Computed values

Within r²SCAN+rVV10, CuFeSr2O4 (space group C2/m, monoclinic) (2 + 2 superlattice) (remark: not the ground state; doubtful) is found to have a hole mass (harmonic mean over directions) of 0.834 m_e.

MnAsTe2 (space group R-3m, rhombohedral) (2 + 2 superlattice) was studied in r2SCAN, where its density of states within about 0.4 eV of the Fermi level equals 0.538 states/eV per atom, its spin polarisation near the Fermi level equals -19.21 % and its largest spin moment on one atom equals 4.054 μB.

Within WC, MgCaGeSiN4 (space group P1, triclinic) (2 + 2 superlattice) is found to have a hole mass (harmonic mean over directions) of 1.399 m_e.

Within PBEsol, BaSrMgZnSi2 (space group Pm) (2 + 2 superlattice) is found to have a volume of 25 Å³/atom.